DFT results

| crystal | symmetry | functional | computed least direct gap [eV] |
|---|---|---|---|
| TaS2Cl2 | C2/m | HSE06 | 2.45 |